Simulation summary

AuSn [Pnma], (100) surface plane, film thickness 8.7 Å / r2SCAN+rVV10 / mean density of states in a window of roughly ±0.2 eV centred on E_F: 0.437 states/eV per atom
Sc₄Rh₂NiGa [R3̄m], Hf substituting for Sc (next to 1 Ga, 3 Ni, 4 Rh and 6 Sc), sublattice concentration 1/16 / r²SCAN / a-axis lattice constant: 4.571 Å / c-axis length: 22.52 Å / average nearest-neighbor distance at the 14-coordinate dopant site: 2.954 Å / relative change in volume per atom: 0.258 %